Simulation summary

BeCd₄Zn₃Te₈ [Pm], +2% (100) biaxial strain
functional: PBE+D3(BJ)
mh* (harmonic average over directions): 0.283 m₀